First-principles data

SnSi4C5 (space group Cm), neutral C vacancy (site 4 of 5), 30-atom cell, from the pure elements by SevenNet-l3i5 (machine-learned potential) => energy of formation 3.04 eV
Sn3Si2 (space group Cm) by r2SCAN => lattice constant a 7.469 Å, length of lattice vector b 4.354 Å, unit-cell parameter c 17.81 Å, ρ 4.772 g/cm^3, mean nearest-neighbour distance 2.571 Å, mean Si–neighbor distance (4 nearest neighbors) 2.593 Å
Au (gold), (110)-oriented surface, thickness t = 13.2 Å by LDA (remark: doubtful: it includes the strain energy of another functional's geometry) => surface energy per unit area 1.43 J/m²; vs experiment: Au (Fm-3m): mean surface energy = 1.4 J/m² (solid-vapor)
BeBr2 (beryllium bromide) (space group P3_121), neutral Br self-interstitial (Br_i), 27-atom host supercell by PBEsol0 => calculated max. energy gap near EF 3.534 eV, calculated energy of the lowest unoccupied state relative to the highest occupied state 2.428 eV, net spin magnetic moment per cell 1 μ_B, largest local magnetic moment (spin contribution) 0.366 μ_B
(111)-oriented vacancy-ordered double perovskite cesium hexaiodostannate surface, thickness t = 20.0 Å by PBE => calculated Eg 0.15 eV
BaNiS2 (space group P4/nmm), (100) surface, 6.5 Å film by PET-OMat-S (machine-learned potential) => surface energy per unit area 0.60 J/m²
(10-10)-oriented LiCaAs surface (space group P-62m), thickness t = 6.2 Å by PBE => mean nearest-neighbour distance 2.738 Å, film thickness measured between the outermost atomic centers 5.072 Å, shortest nearest-neighbor distance 2.665 Å
GeSi9 (space group Cm), substitutional Co on the Si site (Co_Si) (site 8 of 9), 1/27 substitution by r2SCAN => lattice constant a 12.71 Å, length of lattice vector b 3.877 Å, unit-cell parameter c 9.384 Å, ⟨d⟩ from the doped site to its 4 NNs 2.224 Å, volumetric strain based on volume per atom -1.373 %
InAl2F9 (space group P-3m1) by WC => electron effective mass m* 0.63 mₑ
anti-Th3P4-type La4Sb3, neutral La self-interstitial (La_i), 28-atom host supercell by r2SCAN => DOS within ~0.4 eV of EF 0.875 states/eV per atom
SrFe2As2 (Sr-122) (space group I4/mmm), (100)-oriented surface, thickness t = 7.9 Å by SevenNet-0 (machine-learned potential) => surface energy per unit area 0.96 J/m²
Li4Zn4As3P (space group P-43m) by PBE => calculated max. energy gap near EF 0.751 eV, calculated energy of the lowest unoccupied state relative to the highest occupied state 0.751 eV
CsO2 (cesium superoxide) (space group I4/mmm), neutral O self-interstitial (O_i), -2% biaxial strain in the (001) plane, 24-atom supercell by LDA => DOS within ~0.4 eV of EF 1.164 states/eV per atom
wurtzite AlN (space group P63mc), S substituting for N, 1 in 18 by LDA => substitutional energy 4.77 eV
GeSi3 (space group Amm2), neutral vacancy on the Si sublattice (V_Si) (next to 4 Si), +0.75% biaxial strain in the (11-20) plane, 32-atom supercell by PBEsol => average outward displacement of the defect's nearest neighbors -0.006 Å, maximum atomic displacement in the host lattice 0.332 Å
Zn2Hg2S3Se (space group Pmm2), neutral S-on-Se antisite, 32-atom cell by r2SCAN => calculated max. energy gap near EF 0.654 eV, calculated energy of the lowest unoccupied state relative to the highest occupied state 0.654 eV
AlAs (aluminum arsenide), (110)-oriented surface, thickness t = 14.2 Å by SCAN => CBM depth below vacuum 4.44 eV; vs experiment: AlAs (zincblende, F-43m): electron affinity = 3.5 eV (298 K)
Ta2HfC3 (space group C2/m), substitutional vanadium on the Ta site, 1/10 substitution by PBE => DOS within ~0.4 eV of EF 0.306 states/eV per atom
TiZrS4 (space group P2_1/m), neutral vacancy on the Zr sublattice (V_Zr), 24-atom host supercell by HSE06 => calculated max. energy gap near EF 1.368 eV, calculated energy of the lowest unoccupied state relative to the highest occupied state 1.368 eV
GeSi4C4Sn (space group P3m1), neutral Ge antisite on the Si site (Ge_Si) (site 2 of 4), 30-atom supercell, elemental reference states by PET-OMat-S (machine-learned potential) => energy of formation 0.96 eV
Zn6Se3TeS2 (space group P2) by PBE+D3(BJ) (remark: doubtful: it includes the strain energy of another functional's geometry) => heat of formation -0.52 eV per atom
wurtzite boron nitride, neutral vacancy on the B sublattice (V_B), 48-atom host supercell by r²SCAN+rVV10 => net spin magnetic moment per cell 3 μ_B, largest local magnetic moment (spin contribution) 0.474 μ_B
NaRb6Cs5O12 (space group Pmm2) by r2SCAN => hole effective mass (harmonic mean over directions) 4.111 mₑ
AlIn2P2Sb (space group I4mm) by r2SCAN => calculated Eg 0.00 eV
Pd4S (tetrapalladium sulfide) (space group P-42_1c), (100)-oriented surface, thickness t = 7.8 Å by PBE => surface energy per unit area 1.17 J/m²
W2B (ditungsten boride) (space group I4/mcm), substitutional Fe on the W site (Fe_W), -2% biaxial strain in the (001) plane, 1/16 doping by PET-OMat-S (machine-learned potential) => substitutional energy 0.03 eV
Mo (molybdenum), (001)-oriented surface, thickness t = 9.4 Å by SevenNet-l3i5 (machine-learned potential) => surface energy per unit area 3.54 J/m²; vs experiment: Mo (bcc, Im-3m): mean surface energy = 2.2 J/m²
SnGa2MgN4 (space group Pm) by PBEsol => mean Ga–neighbor distance (4 nearest neighbors) 1.985 Å
SnGeO4 (space group P21/c), (010) surface, 7.5 Å film by PBE => surface energy per unit area 1.22 J/m²
(001)-oriented ZnMg2O3 surface (space group Immm), thickness t = 13.6 Å by HSE06 => ionisation energy 5.46 eV
PbSnSTe (space group R3m) by PBE (remark: doubtful: the gap is so narrow that the bands may be inverted) => hole effective mass (harmonic mean over directions) 0.101 mₑ
Ge2BiSbTe4Se (space group Cm) by SevenNet-0 (machine-learned potential) => heat of formation -0.16 eV per atom